First-principles data

| crystal | space group | method | result |
|---|---|---|---|
| monoclinic Ba3In2Ga2 | C2/m | r2SCAN | unscreened Drude plasma energy 2.41 eV; minimum Drude plasma frequency over polarization directions 1.19 eV; lowest bulk plasmon energy 9.65 eV; solar absorptance at zero transmittance 51 %; fraction of daylight transmitted by a 10-nm-thick film 33 %; width of the photon-energy range with hyperbolic dispersion 0.00 eV |
| tetragonal La2Pt4CuAs3 | P-4m2 | r2SCAN | La 5d orbital occupancy per atom 2.2; centroid of the occupied La 5d PDOS (EF = 0) -2.97 eV; La 4f orbital occupancy per atom 0.2; centroid of the occupied La 4f PDOS (EF = 0) -2.18 eV; Pt 5d orbital occupancy per atom 8.9; centroid of the occupied Pt 5d PDOS (EF = 0) -3.71 eV |